DFT results

Compound; Symmetry; Case; Theory; Remark; γ_surf [J/m2]
YScSe₂; R3m, No. 160; (022̄1) face; r2SCAN+rVV10; -; 1.15
N₂O (nitrous oxide); Pnma, No. 62; (012) face; r2SCAN+rVV10; -; 0.11
La₁₂Ni₆Zn; Im3̄, No. 204; (110) face, no spin; r²SCAN; perhaps lowered by a distortion; 0.83
WOI2Br; C2/m; (20-1) surface; r²SCAN; -; 0.03